DFT results

Hf2TaRu (110) surface (P4/mmm, no. 123), 6.8-Å-thick slab by DFT (PBEsol) => E_surf 2.28 J m-2
Mg2In7 (0001) surface (P-31m, no. 162), 21.9-Å-thick slab by HSE06 hybrid DFT (remark: doubtful: it includes the strain energy of another functional's geometry) => E_surf 0.53 J m-2
LiZrSe2 (11-20) surface (P-3m1, no. 164), 11.0-Å-thick slab by r²SCAN+SOC (remark: doubtful: it includes the strain energy of another functional's geometry) => E_surf 0.72 J m-2
Zr3W3N4 (100) surface (C2, no. 5), 7.8-Å-thick slab by HSE06 hybrid DFT (remark: doubtful: it includes the strain energy of another functional's geometry) => E_surf 2.07 J m-2
Ni2AuSn2Sb2 (R-3m), (10-11) surface, 11.0 Å film by SG4 (remark: doubtful: it includes the strain energy of another functional's geometry) => E_surf 0.77 J m-2
Ti2W (010) surface (P2_1/m, no. 11), 11.2-Å-thick slab by HSE06 hybrid DFT (remark: doubtful: it includes the strain energy of another functional's geometry) => E_surf 2.28 J m-2
TiCoAgAl (110) surface (P4mm, no. 99), 8.0-Å-thick slab by HSE06 hybrid DFT (remark: doubtful: it includes the strain energy of another functional's geometry) => E_surf 1.36 J m-2
CoCr2Se4 (001) surface (C2/m, no. 12), 10.9-Å-thick slab by DFT (PBEsol) (remark: doubtful: the cells may differ in a second way, such as a distortion that only some of them made, so their differences needn't come from the stated change) => E_surf 1.15 J m-2
Ti2ZnN (P63/mmc), (10-10) surface, 12.9 Å film by PET-MAD-S 1.6 (machine-learned potential) => E_surf 2.50 J m-2
Cu2GeS3 (010) surface (Fdd2, no. 43), 5.6-Å-thick slab by r2SCAN meta-GGA => E_surf 0.45 J m-2
Rb3O4F (110) surface (I4/mmm, no. 139), 11.4-Å-thick slab by DFT-LDA => E_surf 0.23 J m-2
La4BBrCl4 (C2/m), (010) surface, 8.2 Å film by r2SCAN meta-GGA => E_surf 0.65 J m-2
ZrV2Ru3 (P4/mmm), (110) surface, 6.3 Å film by SevenNet-0 (machine-learned potential) => E_surf 1.63 J m-2
TaNi2Al (Fm-3m), (110) surface, 8.4 Å film by DFT (PBEsol) => E_surf 2.27 J m-2
ordered GaP0.5As0.5 (010) surface (P2_1/m, no. 11), 5.9-Å-thick slab by DFT (PBEsol) => E_surf 0.87 J m-2
Mo (Pm-3n), (001) surface, 3.1 Å film by r²SCAN+SOC => E_surf 2.98 J m-2; vs measured: Mo (phase not stated): mean surface energy = 2.63 J/m² (at melting point, in vacuum, zero creep)